DFT results

monoclinic Al2Cu (space group P21/m) | BEEF-vdW | density of states within about 0.2 eV of the Fermi energy 0.302 states/eV per atom
monoclinic Y6SiTe3S2 (010) surface (space group C2/m), 12.2 Å thick film | r2SCAN+SOC | density of states within about 0.2 eV of the Fermi energy 0.501 states/eV per atom
Ti3Mo3Ge2Si (space group P-62m), (10-10) surface, 18.1 Å film | r²SCAN | density of states within about 0.2 eV of the Fermi energy 0.710 states/eV per atom
rhombohedral Ti2ZrMoC4 (11-20) surface (space group R3m), 7.8 Å thick film | r²SCAN | density of states within about 0.2 eV of the Fermi energy 0.339 states/eV per atom
Ti3TaIn2 (space group P4/mmm), (110) surface, 7.0 Å film | r²SCAN | density of states within about 0.2 eV of the Fermi energy 1.285 states/eV per atom
trigonal PtAg2 (10-11) surface (space group P-3m1), 6.9 Å thick film | MGGAC | density of states within about 0.2 eV of the Fermi energy 0.435 states/eV per atom
monoclinic CoPdAu2Sn4 (010) surface (space group C2/m), 10.3 Å thick film | BLYP | density of states within about 0.2 eV of the Fermi energy 0.652 states/eV per atom
Ba5Ga2Bi5 (space group C2/m), (110) surface, 13.4 Å film | DFT-LDA | density of states within about 0.2 eV of the Fermi energy 0.392 states/eV per atom